Task: estimate the DD-PBE0 on HSE06 geometries result for a Ga(Si)-V(Si) pair in Si-I (charge -1, spin 1, about C3v symmetry, nucleus: Si with 4 Si at 2.36 to 2.37 Å, 3.97 Å from the atom with the most spin, mean of 6 alike).
Answer: integrated spin magnetization in the atom's Voronoi volume 0.031 electrons